First-principles data

Compound; Space group; Case; Method; Largest Pt–ligand distance in the first coordination shell [Å]; out-of-plane strain ε_⊥ for the (010) orientation [%]
Ti3PtSi4; Pm; +1.5% equibiaxial strain in (010); DFT-PBE; 2.924; -1.308